{"formula": "Na2AgCdBr6", "sg": "P1", "xc": "r²SCAN+rVV10", "average electron effective mass [m0]": 7.90}
{"formula": "K3TaCl2F6", "sg": "P-3m1", "xc": "r2SCAN meta-GGA", "average electron effective mass [m0]": 15.00}
{"formula": "MgMnO3", "sg": "Pnma, no. 62", "xc": "r²SCAN+U", "average electron effective mass [m0]": 1.00}
{"formula": "O6PdPoRb2", "sg": "P-3m1, no. 164", "xc": "r2SCAN meta-GGA", "average electron effective mass [m0]": 1.90}